First-principles data

| compound | symmetry | functional | result |
|---|---|---|---|
| MgMnC2O6 | R-3 | r2SCAN+U and HSE06 | ε(0) 7.6 |
| copper(II) tetrachlorogallate | P2_1/c | r2SCAN+rVV10 | square root of the per-axis mean-square displacement (MSD) of Cu at 298 K 0.172 Å; square root of the per-axis mean-square displacement (MSD) of Ga at 298 K 0.159 Å; square root of the per-axis mean-square displacement (MSD) of Cl at 298 K 0.184 Å |